Q: What does HISS give for the (110) face of tetragonal intermetallic FePt5Zn4 (space group P4/mmm) (film thickness 7.9 Å)?
A: The total magnetic moment per atom is 0.37 Bohr magnetons per atom.

Q: What does r2SCAN+rVV10 give for trigonal BaMnP2Se8 (space group P-3)?
A: The total magnetic moment per atom is 0.25 Bohr magnetons per atom.

Task: estimate the HSE12 result for a (11-20)-oriented film of intermetallic Pt2NiAg (~8 Å thick, outermost Ag replaced by Cu).
Answer: total magnetic moment per atom 0.52 Bohr magnetons per atom

Task: estimate the HSEsol result for the (110) face of tetragonal intermetallic Nb5CrMn4 (space group P4/mmm) (film thickness 8.6 Å).
Answer: total magnetic moment per atom 0.71 Bohr magnetons per atom

Task: estimate the vdW-DF2 result for a (110)-oriented film of intermetallic MnPd4Cu4 (slab thickness of about 11 Å, indexed in the ordered cell, Cu atoms nearest the surface replaced with Au).
Answer: total magnetic moment per atom 0.47 Bohr magnetons per atom

Task: estimate the DFT-r2SCAN result for CeGaO3 (space group Pnma).
Answer: total magnetic moment per atom 0.20 Bohr magnetons per atom

Q: What does DFT-HSE06 give for the (001) face of monoclinic rubidium titanium selenide (RbTiSe2) (space group C2/c) (film thickness 5.5 Å)?
A: The total magnetic moment per atom is 0.25 Bohr magnetons per atom.

Q: What does BLYP give for monoclinic sodium osmium ruthenium fluoride (Na2OsRuF12) (space group C2)?
A: The total magnetic moment per atom is 0.38 Bohr magnetons per atom.

Task: estimate the DFT (LDA) result for the (100) face of monoclinic intermetallic Fe2Pd8Al (space group C2/m) (film thickness 19.8 Å).
Answer: total magnetic moment per atom 0.73 Bohr magnetons per atom

Q: What does DFT-PBEsol give for the (11-20) face of hexagonal Cr4AlGeC2 (space group P-6m2) (film thickness 5.7 Å)?
A: The total magnetic moment per atom is 0.51 Bohr magnetons per atom.

Q: What does DFT-PBEsol give for the (110) face of tetragonal intermetallic RhCo3 (space group P4/mmm) (film thickness 3.6 Å)?
A: The total magnetic moment per atom is 1.60 Bohr magnetons per atom.

Task: estimate the DFT-r2SCAN result for the (11-20) face of rhombohedral intermetallic FePt2Au (space group R-3m) (film thickness 6.9 Å).
Answer: total magnetic moment per atom 1.03 Bohr magnetons per atom